r²SCAN+D3(BJ)-ATM gives an Al_Cu center in Cu2HgSnS4 (I-42m) (1 in 8) a substitutional energy of 0.0 eV.
r²SCAN+SOC predicts that a (110) film of EuIn4 (about 9 Å thick, with Mg for the outermost In) has a workfunction of 3.3 eV.
DFT (PBEsol) gives a slab cut parallel to the (100) plane of Rh3Pt7 (about 14 Å thick ({110} on the underlying cubic axes), with Ru for the outermost Pt) a workfunction of 4.5 eV.
DFT (PBEsol) gives a Pb_Mg center in magnesium aluminate spinel (Fd-3m) (1 in 8) a theoretical largest energy gap near the Fermi level of 2.861 eV and a theoretical occupied-unoccupied gap of 2.861 eV.
TASK gives Zn substituting for Au in Cs3Au2I (P4/mmm) (25% Zn) (remark: doubtful) a net spin magnetisation per cell of 1.002 μ_B.
r2SCAN meta-GGA predicts that V2CrMn (110) (Fm-3m) (6.1 Å film) has a surface energy γ of 3.5 J/m2.
PBEsol+DMFT predicts that a Pd_Al center in Cu2Sb-type manganese aluminum germanide (P4/nmm) (1 in 8) has a largest local d moment surviving at long times in the paramagnet of 1.905 μ_B and an instantaneous d-shell moment (maximum over sites) of 2.565 μ_B.
SOGGA11 gives Bi substituting for Ca in SrCaNI (R3m) (1 in 7) a net spin magnetisation per cell of 1 μ_B and a highest spin magnetic moment among all atomic sites of 0.134 μ_B.
PET-MAD-S 1.6 (machine-learned potential) predicts that Hg2PoTe (P4/mmm) has a Debye temperature derived from elastic moduli of 140.2 K.
DFT-LDA gives Sn2Si7C (11-20) (R3m) (3.8 Å film) a DOS within ~0.2 eV of E_F of 0.331 states/eV per atom.
r2SCAN meta-GGA gives a V_N× center in Hf4BN3 (Pm-3m) (32-atom cell) a DOS within ~0.4 eV of E_F of 0.259 states/eV per atom.
MS1 gives a (100) film of ZrTiAs (about 8 Å thick) a DOS within ~0.2 eV of E_F of 0.948 states/eV per atom.